Computed values

CdGa2S4 in Cccm, #66 was studied in GGA-PBEsol, where its formation energy equals -0.56 eV per atom. Within revPBE, Al3NP2 in P3m1, #156 (remark: doubtful: it includes the strain energy of another functional's geometry) is found to have a formation energy of -0.55 eV per atom. Within SevenNet-0 (machine-learned potential), LaLuAl2O6 in I-42m is found to have a formation energy of -3.31 eV per atom. Within GGA-PBE, NTe3Y3 in P-62m, #189 is found to have a formation energy of -1.48 eV per atom. Within PET-MAD-S 1.6 (machine-learned potential), CPbSnTa in R3m, #160 (remark: doubtful: it includes the strain energy of another functional's geometry) is found to have a formation energy of 0.28 eV per atom. Within DFT-LDA, CdMnTe2 in I-42d, #122 (remark: not the ground state) is found to have a formation energy of -0.13 eV per atom. Al3In2N8Sc3 in Cm, #8 was studied in vdW-DF2 (remark: doubtful: it includes the strain energy of another functional's geometry), where its formation energy equals -1.14 eV per atom. Within DFT-LDA, Cl6CsKSn in P4/nmm, #129 (remark: doubtful: it includes the strain energy of another functional's geometry) is found to have a formation energy of -1.82 eV per atom. SnGeSi2O8 in Pm was studied in GGA-PBE (remark: doubtful: it includes the strain energy of another functional's geometry), where its formation energy equals -1.89 eV per atom. CSi in P-6m2, #187 was studied in RPBE, where its formation energy equals 1.08 eV per atom. As measured, CSi (phase not stated) has a formation enthalpy of -65.3 kJ/mol (298 K). Mg2CuHgO4 in R3m was studied in DFT-LDA (remark: doubtful: it includes the strain energy of another functional's geometry), where its formation energy equals -1.82 eV per atom. BInN3Sc in P-3m1, #164 was studied in rev-vdW-DF2 (remark: doubtful: it includes the strain energy of another functional's geometry), where its formation energy equals -0.11 eV per atom. Within GGA-PBE, BrClCoH4O2 in Cm, #8 is found to have a formation energy of -0.83 eV per atom. Within GGA-PBEsol, ordered Ge0.5Si0.5O2 in C222_1, #20 (remark: doubtful: it includes the strain energy of another functional's geometry) is found to have a formation energy of -2.23 eV per atom. Within WC, Li2NbO6Ta in C2, #5 (remark: doubtful: it includes the strain energy of another functional's geometry) is found to have a formation energy of -2.64 eV per atom. CrFeNi2 in Pmmm, #47 was studied in SevenNet-l3i5 (machine-learned potential), where its formation energy equals -0.08 eV per atom. Within DFT-LDA, IMgNZn in R3m, #160 (remark: doubtful: it includes the strain energy of another functional's geometry) is found to have a formation energy of -0.46 eV per atom. Within SevenNet-l3i5 (machine-learned potential), ClFNa6O8Te2 in Fm-3m, #225 is found to have a formation energy of -1.57 eV per atom. Within DFT-LDA, Li2IrReO6 in R3 (remark: doubtful: it includes the strain energy of another functional's geometry) is found to have a formation energy of -1.94 eV per atom. Within GGA-PBEsol, AlLa3O6 in P3m1, #156 is found to have a formation energy of -3.11 eV per atom. Within GGA-PBEsol, MnSe2Zn in P-3m1, #164 is found to have a formation energy of -0.31 eV per atom. ordered In0.5Al1.5O3 in C2/m, #12 was studied in DFT-LDA, where its formation energy equals -2.96 eV per atom. PdPtS2 in P-3m1, #164 was studied in GGA-PBE, where its formation energy equals -0.14 eV per atom. Within MS2, TeO2 in P42/mnm (remark: doubtful: it includes the strain energy of another functional's geometry) is found to have a formation energy of -0.92 eV per atom. When TeO2 (P41212) is measured, the formation enthalpy is -1.1174 eV/atom (298 K). Within SCAN, CdO4Sc2 in Fd-3m, #227 (remark: doubtful: it includes the strain energy of another functional's geometry) is found to have a formation energy of -3.17 eV per atom. Al2GaN4Y in P-42m, #111 was studied in GGA-PBEsol, where its formation energy equals -1.13 eV per atom. Within GGA-PBEsol, O3ScY in P3m1, #156 is found to have a formation energy of -3.56 eV per atom. ordered In0.25Ga0.75Sb in I-42m, #121 (I-42m ordering) was studied in r2SCAN meta-GGA, where its formation energy equals -0.22 eV per atom. Within GGA-PBE, AgCoLaSi2 in I-4m2, #119 (remark: doubtful: it includes the strain energy of another functional's geometry) is found to have a formation energy of -0.42 eV per atom. Within WC, As2Mg2Sr in P-3m1, #164 (remark: doubtful: it includes the strain energy of another functional's geometry) is found to have a formation energy of -0.97 eV per atom. Within PBE+D3(BJ), AlLaO3 in P3m1, #156 is found to have a formation energy of -2.84 eV per atom. When La2Al2O6 (R-3c) is measured, the formation enthalpy is -3588 kJ/mol (298 K). An atomically thin sheet of CuO2Pb was studied in GGA-PBEsol, where its formation energy equals -0.76 eV per atom.